r2SCAN on HSE06 geometries run on wurtzite GaN, Al_Ga-F_N associate, charge +1, spin 1/2, about Cs symmetry, nucleus: Ga with 3 N at 1.94 Å, with the most spin (remark: this charge is never the stable one) finished: ⁶⁹Ga quadrupole coupling constant = 34.6 MHz, integrated spin magnetization in the atom's Voronoi volume = 0.332 electrons